* SiH3N(CH3)2 adsorbed on Si-terminated PtSi(011) (axes b < a < c) precovered with 3.8 PF3 per nm², 1.58 nm² cell: RPBE//rev-vdW-DF2 (remark: the same calculation in rev-vdW-DF2 missed its lab check on clean surfaces; the layer rearranges into a lower form than its reference) adsorption energy (negative if bound) 0.32 eV, change in adsorption energy from the clean surface (positive if weaker) 0.63 eV
* gaseous SeO2F2, name: difluorodioxoselenium: binary-encounter-Bethe (BEB) theory on G0W0 levels//ωB97X-D3(BJ) (remark: not checked against measurements) total electron-impact ionization cross section at 200 eV 7.06 Å², total electron-impact ionization cross section at 500 eV 4.57 Å², total electron-impact ionization cross section at 1000 eV 2.89 Å²
* P diffusion along the (11-22)[1-100] symmetric tilt grain boundary in hcp Ru: RPBE (remark: the same calculation in r2SCAN missed its lab check) energy of the substitutional P above the most stable state of P there 0.00 eV, energy of the pair of substitutional P and a vacancy on Ru sites above the most stable state of P there 1.50 eV, energy of the P interstitial or interstitialcy above the most stable state of P there 0.34 eV
* Rh(111) (clean), band of the C-H stretch of CH3 bonded to C (mixed with the C-H stretch of CH2 bonded to C and two Rh; the higher in wavenumber of 2 such; one mode per cell) at the reacting site before the step Et* + H* → C2H6 (earlier: C2H6 dissociates at a bond to H), 1.0 nm² cell: rev-vdW-DF2 (remark: such values missed their lab check in r2SCAN+rVV10) harmonic wavenumber 2919 cm-1
* hexagonal lanthanum oxide in P-3m1, Co(La): HSE06 (remark: less sure for a partly filled d or f shell; r2SCAN misplaces the host's 4f levels; the carriers may be the host's own; a charge may not be stable; the host's gap may be too narrow; this method missed its lab check) transition level above valence band (+4/+3) 0.70 eV, transition level below conduction band (+4/+3) 4.54 eV
* non-crystalline SnO2, reaction Sn-O + NH3 → Sn-NH2 + H-O of one molecule with one Sn-O bond, at one 2.07 Å bond picked as typical, with the attacked Sn bonded to 5 O, and the leaving O to 3 Sn at angles of 113° and 128° to the bond: transition-state theory on r2SCAN+rVV10 (remark: not checked against measurements; a learned potential made the glass; other bonds change too; includes the molecule's move from another atom, where it may react more easily; the attacked bond doesn't fully break; no tunnelling or back reaction) log10 of the prefactor in s⁻¹ (including the zero-point term, 25 °C) 14.0, log10 of the prefactor in s⁻¹ (including the zero-point term, 400 °C) 13.6, log10 of the prefactor in s⁻¹ (including the zero-point term, 900 °C) 13.6
* hafnium silicate in I41/amd, B(Si)–H(i), charge +1, spin 1/2, about C1 symmetry, nucleus: O with 1 B at 1.55 Å and 2 Hf at 2.33 to 2.46 Å, with the most spin: PBEsol on HSE06 geometries isotropic ¹⁷O hyperfine coupling a -24.2 MHz, axial ¹⁷O hyperfine coupling b (A∥ = a + 2b) -84.1 MHz, quadrupole coupling eQVzz/h of ¹⁷O -6.98 MHz, net spin on the atom (in its Voronoi cell) 0.566 electrons
* first transition state in the aqueous oxidation of the Si-H bond of Si(OSiH3)2(SiH3)-H (a cluster model of silicon's native oxide) by H2SO5, 3 further explicit waters, etchant at 1 mol/L, its parts already together, multistep oxidation; at this point: Si-O forms and 3 H transfers: B3LYP-D4/C-PCM Si-H distance (bond to the leaving group) 1.469 Å, magnitude of the imaginary frequency 265 cm-1, Si-O distance (forming bond) 1.943 Å, angle between the forming bond and the bond to the leaving group 88 degrees